Compound & Symmetry & Method & Lowest optical phonon frequency at Γ (imaginary shown as negative) [cm⁻¹] \\
\hline
YMnC2 & P63/mmc & PET-OMat-S (machine-learned potential) & 143.7 \\
WTi$_6$O$_{12}$ & R$\bar{3}$, rhombohedral & DFT (PBEsol) & 107.0 \\
CaZrO$_3$ (calcium zirconate) & R3c, rhombohedral & MACE-MPA-0+D3(BJ) (machine-learned potential) & 173.1 \\
Au$_5$Pd$_4$Sc & P$\bar{1}$, triclinic & DFT (PBEsol) & 78.60 \\
Zn$_3$CdSe$_2$Te$_2$ & P3m1, trigonal & Stillinger-Weber (force field) & 44.38 \\
ZrCo2As2 & P4/nmm & DFT (PBEsol) & 85.25 \\
Rh$_2$TaMg & P4/mmm, tetragonal & DFT (PBEsol) & 108.6 \\
SnGa$_2$Au$_2$ & P6$_3$/mmc, hexagonal & DFT (PBEsol) & 28.91 \\